| compound | space group | system | method | remark | isotropic ²⁹Si hyperfine coupling a [MHz] | axial ²⁹Si hyperfine coupling b (A∥ = a + 2b) [MHz] |
|---|---|---|---|---|---|---|
| 3C-SiC | F-43m | Co on Si's site, 3C polytype, charge 0, spin 1/2, about Cs symmetry, nucleus: Si with 4 C at 1.86 to 1.89 Å, 3.13 Å from the atom with the most spin | DFT-HSE06 | the isotropic part lacks core polarization | -22.9 | -1.70 |
| silicon (Si) | - | substitutional sulfur neighboring substitutional gold, charge +1, spin 1, about C3v symmetry, nucleus: Si with 4 Si at 2.34 to 2.36 Å, 3.85 Å from the atom with the most spin, mean of 6 alike | DFT-HSE06 | the ground state is unsure; the isotropic part lacks core polarization | -7.96 | -2.18 |
| zircon-type hafnium silicate | - | iron substituting for hafnium, charge -1, spin 5/2, about D2d symmetry, nucleus: Si with 4 O at 1.61 to 1.64 Å, 2.99 Å from the atom with the most spin, mean of 2 alike | PBEsol on HSE06 geometries | the isotropic part lacks core polarization | 1.28 | -0.48 |
| β-silicon nitride | - | hafnium substituting for silicon neighboring carbon substituting for silicon, charge +1, spin 1/2, about C1 symmetry, nucleus: Si with 4 N at 1.73 Å, 1.73 Å from the atom with the most spin | DD-PBE0 on HSE06 geometries | the isotropic part lacks core polarization | 30.9 | 0.57 |